Simulation summary

- SrCd [Pm-3m], neutral Sr vacancy, 32-atom cell: DFT-PBEsol density of states within about 0.4 eV of the Fermi level 0.765 states/eV per atom
- LiSr4Mg [I422, no. 97]: DFT-PBE density of states within about 0.4 eV of the Fermi level 1.015 states/eV per atom